First-principles data

Crystal & Symmetry & Case & Functional & Remark & Result \\
\hline
ScAl & Pm-3m, cubic & vacancy-mediated iron diffusion, Sc-substitutional, in a pair with V_Sc, rich limits at Δμ$_i$ = 0 or zero vacancy formation energy, whichever is reached first, without other compounds & RPBE on r²SCAN geometries & the same calculation in r2SCAN missed its lab check; may not be converged with the cell's size; diffusion in real samples may be far faster & Q with thermal equilibrium vacancies (Sc-rich limit) 2.11 eV; Q with thermal equilibrium vacancies (Al-rich limit) 1.24 eV \\
amorphous gallium zinc oxide with an atomic Ga:Zn ratio of 1:2 & - & O atom (bonded to 3 Ga; 2.68 Å from the defect) at an O vacancy holding one H (charge -1; as H on metal; the missing O was bonded to 1 Ga and 3 Zn; nearest metals Zn at 1.8 Å, Zn at 1.9 Å, Zn at 1.9 Å, Ga at 2.3 Å and Zn at 3.2 Å) & r2SCAN & such values missed their lab check; a learned potential made the glass; metals trap two of the electrons, and in HSE06 such forms are almost never as stable as charge +1 & C_Q (e²qQ/h) of ¹⁷O 5.64 MHz; quadrupole asymmetry parameter η 0.24 \\
clean GaAs (110) facet & - & reaction Si2H6(g) → SiH3* + SiH3* (dissociative adsorption; SiH3 goes to the Ga atom and SiH3 to the As atom) at two top atoms that face each other across a trough (bare Ga and bare As), surface supercell of 1.35 nm² & rev-vdW-DF2//r²SCAN+rVV10 & not checked against measurements & precursor-state adsorption energy before reaction (negative = bound) -0.51 eV; reaction energy relative to the separated reactants -0.27 eV \\
the reaction Hf(cyclo[CCHCHCHCH])(NH)Cl* → Hf(cyclo[CCHCHCHCH])(NH)* + Cl* on Hf/N-terminated HfN(100) & - & - & RPBE//rev-vdW-DF2 & - & activation barrier relative to the adsorbed reactant 0.90 eV \\
bilayer of GaSe-type Ga2SSe (Se-Ga-Ga-S from the bottom) on HfS2 in AbC CaaC stacking & - & stacking sequence read from the bottom up, capital letters denote anions, lattice-matched by strain & optB86b-vdW & not checked against measurements; sensitive to the choice of valence shells & energy relative to AbC AbbA stacking 68.79 meV per unit cell; interlayer distance between facing atomic planes 3.647 angstrom \\
β-Ga2O3 (C2/m) with Ta on 4.17% of the Ga sites (1.6×10²¹ cm⁻³) & - & periodic array of neutral dopants, site beside 6 O, at the undoped r2SCAN lattice, site symmetry m, no spin-orbit coupling & r2SCAN & not checked against measurements & height of the Fermi level above the conduction band bottom for rigid-band doping of the pure crystal to the same free-electron density 1.358 eV; electronic density of states at E$_F$ from the undoped band structure, rigidly filled with the same number of conduction electrons 2.3e+21 per eV per cm³ \\
α-Al$_2$O$_3$ & R-3c, rhombohedral & (F$_\text{O}$–Ca$_\text{Al}$) defect complex, charge +2, spin 1, about C1 symmetry, nucleus: Al with 6 O at 1.80 to 2.15 Å, 2.15 Å from the atom with the most spin & PBEsol on HSE06 geometries & - & ²⁷Al nuclear quadrupole coupling constant (NQCC) -7.04 MHz; atomic spin population (Voronoi partitioning) -0.002 electrons \\
interstitial H near the interface of SiO2 on relaxed Si0.25Ge0.75(001) & - & 1.5 Å into the amorphous SiO2 from interface 2, bonded to 1 O at charge +1, bonded to 1 Si at charge -1, Fermi level at the VBM of Si0.25Ge0.75, against H2 molecules & HISS & one site in one model; its depth differs with its charge; not checked against measurements & defect formation energy in charge state -1 2.26 eV \\
O vacancy near the SiO$_2$/Si$_{0.75}$Ge$_{0.25}$(001) interface, with Si$_{0.75}$Ge$_{0.25}$ strained to Si & - & 5.7 Å into the amorphous SiO2 from interface 1, total charge 0, reaction: Si-Si + HCl → Si-Cl + H-Si & HISS & one path at one site in one model; an end point may not be fully relaxed; may include a change elsewhere in the stack; more than one step, with one saddle converged; the reactants have a lower arrangement; not checked against measurements & forward reaction barrier 1.43 eV \\
HCO adsorbed on Ir(111) precovered with 1.2 (EtCp) per nm² & - & 1.61 nm² cell & RPBE//rev-vdW-DF2 & the same calculation in rev-vdW-DF2 missed its lab check on clean surfaces & energy of formation from CH$_4$(g), H$_2$O(g) and H$_2$(g) 2.00 eV \\
antiparallel MgBr$_2$/SnSe$_2$ heterobilayer (MgBr$_2$ on top) sliding from AbC AcB to AbC BaC stacking & - & stacking sequence read from the bottom up, capital letters denote anions, lattice-matched by strain & HSE06-D3(BJ) on r²SCAN+rVV10 geometries & not checked against measurements & change in electrostatic potential difference across the slab (vacuum above minus vacuum below) -2.2 mV; reversible 2D polarisation P$_⊥$ (half the absolute change in perpendicular dipole moment per unit area) 0.010 pC/m \\
vapor-phase ligand metathesis of Hf(C$_2$H$_5$)Cl$_3$ with Zn(C$_2$H$_5$)$_2$ giving Hf(C$_2$H$_5$)$_2$Cl$_2$ and Zn(C$_2$H$_5$)Cl & - & - & transition-state theory with Eckart tunneling on r²SCAN-D4//ωB97X-D3(BJ) & not checked against measurements; a lower saddle may exist; part of the path wasn't followed, so the barrier may be higher; overstated, as the saddle lies below the reactants & log10 rate constant (cm3 molecule-1 s-1, 100 °C, high-P limit) -16.7; log10 rate constant (cm3 molecule-1 s-1, 200 °C, high-P limit) -16.6; log10 rate constant (cm3 molecule-1 s-1, 300 °C, high-P limit) -16.5; log10 rate constant (cm3 molecule-1 s-1, 400 °C, high-P limit) -16.4 \\